DFT results

[r2SCAN] Li4ZnCuAl2 (Cmmm) (remark: without LO-TO splitting): maximum zone-center phonon frequency (no LO-TO splitting) = 445 cm^-1